First-principles data

1. YLiSTe in R-3m: r2SCAN+D3(BJ) hole effective mass (harmonic mean over directions) 0.634 m_0
2. Cd3SbBrCl2 in Pm: DFT (PBEsol) hole effective mass (harmonic mean over directions) 0.204 m_0, Hill shear modulus 6.35 GPa, aggregate Young's modulus Y (VRH) 16.48 GPa, highest Γ-point phonon frequency of the simulation cell 209.0 1/cm, mixing enthalpy with respect to Pm Cd3SbBr3 and Pm Cd3SbCl3 1.627 meV/atom, Voigt-Reuss-Hill Poisson ratio ν_VRH 0.297